DFT results

zinc tantalum oxide Zn4Ta2O9 (P-3c1, no. 165); DD-RSH-CAM with spin-orbit coupling; calculated band gap E_g 6.07 eV
rubidium gallium sulfide RbGa3S5 (P21/c, no. 14); an independent-particle absorption spectrum (r2SCAN+rVV10, shifted to HSE06's gap); photon energy at α = 1 × 10⁴ cm⁻¹ 4.19 eV; Δn(ω→0) in the IPA 0.063; difference in optical absorption threshold between polarizations 0.14 eV; index of refraction n(λ → ∞) at the independent-particle level 2.14; IPA optical dielectric constant 4.58; calculated absorption onset relative to the band gap 0.24 eV
technetium silicide Tc5Si3 (P4/mmm, no. 123); r2SCAN; shear modulus 138 GPa; tensile modulus 357 GPa
Ca2GeSi (Amm2, no. 38); r2SCAN, from the optical spectrum; Drude plasma frequency 2.75 eV
Ti3O3N2 (Cmcm, no. 63); r2SCAN; volumetric mass density 3.99 g/cc; decomposition energy (negative if stable) 14 meV atom⁻¹; cohesive energy 6.62 eV per atom
Hf5Ge3C(21-30) slab (P63/mcm, no. 193); r2SCAN; specific surface energy 1.95 J/m^2
wurtzite beryllium telluride; HSE06; calculated min. direct gap 3.51 eV; bandgap calculated with spin–orbit coupling (SOC) 2.60 eV [measured: BeTe (F-43m): smallest direct gap 4.1 eV (298 K); BeTe (zinc blende, F-43m): band gap 2.8 eV (300 K, indirect, optical reflection)]
lithium magnesium silicide Li11MgSi4 (P-43m, no. 215); r2SCAN, from the optical spectrum; Drude plasma frequency 4.99 eV